Simulation summary

[PBEsol+DMFT] tetragonal Cr-Mn-Pt compound CrMnPt6 (P4/mmm): largest paramagnetic-state d-shell local moment at long times = 3.911 μ_B, largest instantaneous d-electron local moment = 4.021 μ_B